initially clean MgO(100) with 8.5 adsorbed HBr molecules per nm², simulation cell with a 1.41 nm² cross-section parallel to the surface / r2SCAN+rVV10 (remark: a rebuilt layer, which a real surface needn't reach) / change in vacuum level on surface modification, aligned to the potential in the slab interior 2.12 eV
amorphous In-Ga-Zn-O (In:Ga:Zn = 2:1:2), O atom (neighbours Ga at 1.89 Å (which has 5 O), Zn at 1.90 Å (4 O), Zn at 1.91 Å (5 O); 3.95 Å from the defect) at an O vacancy (charge 0; the missing O was bonded to 1 In and 3 Zn; nearest metals Zn at 1.5 Å, In at 1.9 Å, Zn at 2.3 Å, Zn at 2.5 Å and Zn at 3.7 Å) / LAK with a full core hole on r2SCAN geometries (remark: such values missed their lab check; a learned potential made the glass) / change in oxygen K-edge X-ray absorption onset energy from that of the same atom without the defect 0.11 eV / centre-of-gravity shift of the O K-edge absorption spectrum with respect to the same atom in the defect-free cell 0.44 eV
GaN(101̄0) (clean surface), surface Ga atom (bonded to 3 N, and to Cl of the adsorbate; 0.1 Å below the adsorbate-free surface's top heavy atom; one of 2 alike) beside intact adsorbed TiCl4, adsorption density 1.01 nm⁻² / r2SCAN on r2SCAN+rVV10 geometries (remark: partly dissociated, with a bond stretched by over 18%) / initial-state Bader charge of Ga (no core hole) 1.60 e / Bader atomic charge q(Ga) in the core-hole final state, hole charge counted 1.89 e
purple gold [No. 225], Mn substituting for Al, chemical potentials bounded by the elemental phases or spontaneous vacancy formation, competing compounds not considered / optB86b-vdW on r2SCAN geometries (remark: not checked against measurements) / defect formation energy of dissolved Mn, Au-rich chemical potentials, bulk Mn reference 0.55 eV / defect formation energy of dissolved Mn, Al-rich chemical potentials, bulk Mn reference 1.21 eV
amorphous La2Hf2O7, reaction Hf-O + H2 → Hf-H + H-O of one molecule with one Hf-O bond, at one 2.15 Å bond picked for a low transition state and for a low product, with the attacked Hf bonded to 6 O, and the leaving O to 2 Hf and 2 La at angles of 90°, 123° and 126° to the bond / r2SCAN+rVV10 (remark: barely checked against measurements; a learned potential made the glass; other bonds change too; probably about 0.2 eV too low, to judge by coupled cluster on molecules; the search is unsure in glasses with a metal; the energy may include a settling of the glass) / transition state energy ETS (referenced to the free gas and pristine glass) 0.52 eV
iodine transfer from cyclo[CH(SiI₂)CHCHCHCH]* to the Si-terminated hexagonal-phase MoSi₂(101̄1) surface, giving cyclo[CH(SiI)CHCHCHCH]* + I* / harmonic transition-state theory on r2SCAN+rVV10//rev-vdW-DF2 (remark: the same calculation in rev-vdW-DF2 missed its lab check on barriers; the surface itself rearranges; the saddle has no imaginary mode on a rigid slab; the barrier may be too low, as DFT didn't follow the whole path) / log₁₀ of the forward rate constant kf (s⁻¹) at 200 °C 9.0 / log₁₀ of the forward rate constant kf (s⁻¹) at 300 °C 9.6 / log₁₀ of the forward rate constant kf (s⁻¹) at 400 °C 10.0 / log10(k_rev/s⁻¹) at 300 °C, per site at unit coverages -0.4
the reaction Ti(N(CH3)2)2Cl2* + H* → Ti(N(CH3)2)Cl2* + HN(CH3)2* on Si/Ti-terminated C54-TiSi2(131) (axes a < b < c) / harmonic transition-state theory on r2SCAN+rVV10//rev-vdW-DF2 (remark: the same calculation in rev-vdW-DF2 missed its lab check on barriers) / log10 of the site-normalized forward rate constant in s⁻¹ at unit coverages, 200 °C -0.5 / log10 of the site-normalized forward rate constant in s⁻¹ at unit coverages, 300 °C 2.0 / log10 of the site-normalized forward rate constant in s⁻¹ at unit coverages, 400 °C 3.8 / log10(k_rev/s⁻¹) at 300 °C, per site at unit coverages -8.9
an O vacancy near the interface of amorphous HfO2 on amorphous SiO2, 5.5 Å into the amorphous HfO2 from interface 1 / TASK (remark: one site in one model; shallow levels aren't counted; a lower structure may be missing) / energetically favored charge state with the Fermi level at the top of the valence band of amorphous HfO₂ 2 e / stable defect charge for the Fermi level at the bottom of the conduction band of amorphous HfO₂ 0.00 e
molybdenite (molybdenum(IV) sulfide) [No. 194], vacant S site neighboring Ti substituting for Mo, 2H polytype, at the measured lattice, charge -2, atom: Ti with 5 S at 2.37 to 2.39 Å, part of the defect / r2SCAN ΔSCF (remark: such values missed their lab check, which had only other elements) / Ti 2p core-level shift with respect to Ti_Mo in the -2 charge state 0.07 eV / initial-state component of the Ti 2p XPS chemical shift, referenced to titanium substituting for molybdenum in the -2 charge state 0.14 eV / final-state contribution to the Ti 2p core-level shift relative to Ti on the Mo site in charge state -2 -0.07 eV
cleavage of the Ge–O bond by HCl in water for the Ge(SiH₃)₃-OH cluster model of SiGe, extra explicit H2O: 3, etchant: 1 mol/L, preassociated, mechanism: associative / LC-ωPBE-D3(BJ)/SMD//B3LYP-D4 (remark: this method missed its lab check) / ΔG(separated reactants → reactant complex) at 25 °C 8.2 kJ/mol / ΔG of TS1 for Ge-Cl bond formation at 25 °C with respect to the separate reactants 24.4 kJ/mol / G(adduct intermediate) − G(separated reactants) at 25 °C -14.2 kJ/mol / relative Gibbs energy of the post-reaction complex (25 °C, separated reactants as zero) -19.6 kJ/mol
amorphous GaZnO_x (Ga/Zn = 1/2), Zn atom (bonded to 4 O; 3.90 Å from the defect) at an O vacancy (charge +2; the missing O was bonded to 1 Ga and 2 Zn; nearest metals Zn at 2.1 Å, Zn at 2.1 Å, Ga at 2.5 Å, Zn at 2.9 Å and Zn at 3.3 Å) / LAK on r2SCAN geometries (remark: such values missed their lab check; a learned potential made the glass; includes a lasting rearrangement of the glass) / ⁶⁷Zn NQCC (C_Q) -11.4 MHz
AlH₃ on Al-terminated ZrAl₃(110) with the ZrAl₃-type (D0₂₃) structure / r2SCAN+rVV10//rev-vdW-DF2 (remark: the same calculation in rev-vdW-DF2 missed its lab check) / E_ads (negative if bound) -2.46 eV / ΔEf vs. Al(s) and H₂(g) -0.91 eV
Si₂Cl₆ adsorbed on Si-terminated NbSi₂(101̄2) precovered with 13.7 F per nm², 1.53 nm² of surface per periodic cell / optB88-vdW//rev-vdW-DF2 (remark: the same calculation in rev-vdW-DF2 missed its lab check on clean surfaces; the surface itself rearranges; may include a further rebuilding of the surface) / E_ads (negative if bound) -0.77 eV / weakening of adsorption relative to the clean surface (positive if weaker) -0.10 eV
zinc-blende InP [F-43m], O on P's site next to P on In's site, charge +3, atom: P with 1 O at 1.52 Å and 3 P at 2.25 Å, part of the defect / PBEsol ΔSCF on r2SCAN geometries (remark: such values missed their lab check, which had only other elements; one k-point can split like atoms by about 0.3 eV) / P 2p XPS chemical shift relative to the defect-free host 3.76 eV
bare Cu(111) surface, C atom (bonded to O and Ni, and to Cu of the surface; one of 3 alike) of intact adsorbed Ni(CO)4, adsorption density 1.14 nm⁻² / r2SCAN ΔSCF on r2SCAN+rVV10 geometries (remark: not checked against measurements) / C 1s BE shift (adsorbate-free surface WF added, ref. C bound to O and Ni in Ni(CO)₄ gas) -3.16 eV / initial-state part of the C 1s shift (relative to C bonded to O and Ni in gaseous Ni(CO)4, after adding the adsorbate-free surface's work function) 0.45 eV / final-state (screening) part of the C 1s shift (relative to C bonded to O and Ni in gaseous Ni(CO)4, after adding the adsorbate-free surface's work function) -3.61 eV
α-aluminium oxide [No. 167], Zr substituting for Al neighboring Hf substituting for Al, charge -2, atom: O with 2 Al at 1.73 to 1.78 Å, 1 Hf at 2.11 Å and 1 Zr at 2.13 Å, 2.1 Å from the defect / r2SCAN ΔSCF (remark: such values missed their lab check) / O 1s XPS chemical shift relative to the defect-free host -1.88 eV / O 1s BE shift due to initial-state effects, relative to the perfect lattice -1.66 eV / screening contribution to the O 1s binding-energy shift with respect to the pristine crystal -0.22 eV
reactant complex of the gas-phase ligand exchange TaH3Cp2 + AlH3 → TaH4Cp + AlH2Cp, multiplicity = 1 / ωB97X-D3(BJ) / ΔS(298 K, 1 bar) relative to separated reactants -149.6 J/(mol K) / Ta···Al separation in the additional bonding contact between the reactants 3.26 angstrom / Mayer bond order of the additional Ta–Al bond between the two reactants 0.26 / H···Al separation in the additional bonding contact between the reactants 1.76 angstrom / Mayer bond order of the additional H–Al bond between the two reactants 0.32 / q_Hirshfeld (first reactant fragment) 0.33 e
reaction Hf(CH2)(CH3)Cp2* → Hf(CH3)Cp2* + CH2* on Si-terminated HfSi(210) (axes b < c < a) / optB88-vdW//rev-vdW-DF2 (remark: the same calculation in rev-vdW-DF2 missed its lab check) / Ea from the adsorbed reactant 0.91 eV
h-boron nitride, Si substituting for B neighboring O substituting for N, at the measured lattice, charge -1, spin 1/2, about C1 symmetry, nucleus: B with 3 N at 1.42 to 1.46 Å, 2.58 Å from the atom with the most spin / r2SCAN on HSE06 geometries (remark: this charge is never the stable one; in a test radical the isotropic part was over 25% off the all-electron value) / ¹¹B isotropic HFCC 7.26 MHz / ¹¹B anisotropic hyperfine constant b (A∥ = a + 2b) 0.72 MHz
oxygen-doped SiGe (F-43m) with a dopant concentration of 3.7×10²⁰ atoms/cm³ (1.56% of the germanium replaced), ordered alloy, periodic array of neutral dopants, at the undoped r2SCAN lattice, site symmetry mm2, no spin-orbit coupling / TASK on r2SCAN geometries (remark: not checked against measurements) / electron–dopant scattering potential (rms matrix element × cell volume) for states 0.57 Å⁻¹ apart and 0.04 eV from the band edge 15 eV Å³
adsorbed Ag4 cluster on an α-cristobalite SiO₂(101) slab with areal densities of 2.4 nm⁻² for OSi(CH3)3 and 2.4 nm⁻² for OH, best structure from the search, no reaction with the substrate / r2SCAN+rVV10 (remark: this method missed its lab check; an atom lies within the surface; may include a change of the surface itself; the flat form isn't level) / average adatom–adatom binding energy per atom of the cluster, isolated-adatom reference (positive = attractive) 1.17 eV / detachment energy of one atom to an isolated adatom 1.80 eV
bare Al(111) surface, Ge atom (in GeH3; bonded to 3 H, and to Al of the surface) of the adsorbed product of the step GeH4 → GeH3* + H*, adsorption density 0.91 nm⁻² / RPBE ΔSCF on r2SCAN+rVV10 geometries (remark: its lab check passed, but had no case like this; a 3p hole stands in for the 3d one; the product may have lower forms) / BE(Ge 3d5/2) relative to the Fermi edge with single-line experimental calibration 29.21 eV
amorphous In-Ga-Zn-O (In:Ga:Zn = 2:3:1), Ga atom (bonded to 4 O; 3.72 Å from the defect) at interstitial H (charge -1; as a hydroxyl; nearest metals Ga at 2.3 Å, Ga at 2.3 Å, Ga at 2.7 Å, In at 2.8 Å and In at 2.9 Å) / DFT (r2SCAN) (remark: such values missed their lab check; a learned potential made the glass; metals trap two of the electrons, and in HSE06 such forms are almost never as stable as charge +1) / ⁷¹Ga QCC (C_Q) 18.9 MHz / EFG tensor asymmetry 0.83
ordered Hf₀.₅Zr₀.₅O₂ [No. 7], Sr substituting for Hf neighboring Si substituting for Hf, polar orthorhombic phase, Hf and Zr in alternate (001) planes, charge -2, atom: O with 1 Si at 1.66 Å, 1 Zr at 2.16 Å and 1 Sr at 2.46 Å, 1.7 Å from the defect / DFT (r2SCAN) / ground-state partial charge on oxygen from Bader analysis -1.52 e / change in O Bader charge relative to the perfect crystal -0.20 e